Calculated properties

Crystal	Space group	Functional	Diffusion Monte Carlo correction to the cohesive energy [eV atom⁻¹]
cubic antiperovskite Ca3AsN	-	diffusion Monte Carlo on cohesion (with LDA's fixed nodes, against r2SCAN)	-0.26
strontium zirconium oxide Sr3Zr2O7	I4/mmm	diffusion Monte Carlo on cohesion (with LDA's fixed nodes, against r2SCAN)	-0.01
diaspore (aluminium oxide hydroxide)	Pnma	diffusion Monte Carlo on cohesion (with LDA's fixed nodes, against r2SCAN+rVV10)	-0.06
BaY2Si2O7F2	P-1	diffusion Monte Carlo on cohesion (with LDA's fixed nodes, against r2SCAN)	0.01
Li2SrSiSe4	I-42m	diffusion Monte Carlo on cohesion (with LDA's fixed nodes, against r2SCAN)	0.06
BaCaMgP2	Cmc21	diffusion Monte Carlo on cohesion (with LDA's fixed nodes, against r2SCAN)	-0.16
barium scandium oxide Ba2Sc2O5	Pbam	diffusion Monte Carlo on cohesion (with LDA's fixed nodes, against r2SCAN)	-0.13
Ba2Ca2As2O	I4/mmm	diffusion Monte Carlo on cohesion (with LDA's fixed nodes, against r2SCAN+rVV10)	-0.32
BaYSi4N7	P6_3mc	diffusion Monte Carlo on cohesion (with LDA's fixed nodes, against r2SCAN+rVV10)	-0.11
TeO3	R-3c	diffusion Monte Carlo on cohesion (with LDA's fixed nodes, against r2SCAN)	-0.40
magnesium beryllium selenide MgBeSe2	I-42d	diffusion Monte Carlo on cohesion (with LDA's fixed nodes, against r2SCAN+rVV10)	-0.19
ilmenite sodium metaantimonate	R-3	diffusion Monte Carlo on cohesion (with LDA's fixed nodes, against r2SCAN)	0.09
Ba5OS4	I4	diffusion Monte Carlo on cohesion (with LDA's fixed nodes, against r2SCAN)	-0.04
calcium beryllium oxide Ca12Be17O29	F-43m	diffusion Monte Carlo on cohesion (with LDA's fixed nodes, against r2SCAN)	-0.20
scandium aluminum oxide Sc3AlO6	R-3	diffusion Monte Carlo on cohesion (with LDA's fixed nodes, against r2SCAN)	-0.08
MgAl2SiN4	Pc	diffusion Monte Carlo on cohesion (with LDA's fixed nodes, against r2SCAN)	0.02